Computed values

| crystal | space group | case | method | remark | result |
|---|---|---|---|---|---|
| gas-phase dissociation GeMe2(OH)2 → GeMe(OH)2 + CH3 | - | - | r2SCAN-D4//ωB97X-D3(BJ) | not checked against measurements | bond strength (BDE, 0 K) 3.12 eV |
| pristine β-Ga₂O₃(010) | - | surface Ga atom (bonded to 3 O, and to O of the adsorbate; 0.1 Å below the adsorbate-free surface's top heavy atom) beside reacted hexafluoroacetylacetone (enol) (split into C5HF6O2 (on Ga and O) and H (on O)), coverage 0.73 per nm² | HSE06 ΔSCF on r2SCAN+rVV10 geometries | its lab check passed, but had no case like this; the surface is metastable, as it has a lower form; its calibration, in a metal, may not carry over; other products may be lower | Ga 2p3/2 binding energy (referenced to the vacuum level of the adsorbate-free surface, calibrated to one measured line) 1123.53 eV |
| gas-phase dissociative electron attachment e⁻ + ZnMe(OiPr) → Zn(OiPr)⁻ + CH3 | - | - | PBE0-D3(BJ)//ωB97X-D3(BJ) | not checked against measurements | reaction threshold energy from thermochemistry at 0 K 1.48 eV |
| Ru | P6₃/mmc | in shear on (0001) along [1-100], other stresses relaxed | r2SCAN | - | separation of the neighboring ruthenium atoms pulled apart most when sheared to 14% strain 2.940 angstrom; separation of the neighboring ruthenium atoms pulled apart most when sheared to 17.5% strain 3.120 angstrom |